Simulation summary

crystal, space group, method, magnetic moment per atom [Bohr magnetons per atom]
HfTi3N4, "R-3m, #166", DFT-r2SCAN, 0.00
MoZn3, Pm-3m, DFT-r2SCAN, 0.00
downeyite (SeO2), -, DFT-r2SCAN, 0.00
CsNaZn3O4, "Cm, #8", DFT-r2SCAN, 0.00
Cs7Ni4F15, "P21/c, #14", r2SCAN+U, 0.00
Pt2In3, "P-3m1, #164", DFT-r2SCAN, 0.00
ZnIn2Se4, I-4, DFT-r2SCAN, 0.00
Ni(N2H5)2(SO4)2, "P-1, #2", r2SCAN+rVV10, 0.00
Ti2Ge, "P-62m, #189", DFT-r2SCAN, 0.00
Mg2Co5B4, "Pbam, #55", DFT-r2SCAN, 0.32
Ta2SbO6F, "Imma, #74", DFT-r2SCAN, 0.00
MnFeGa, "P63/mmc, #194", DFT-r2SCAN, 2.00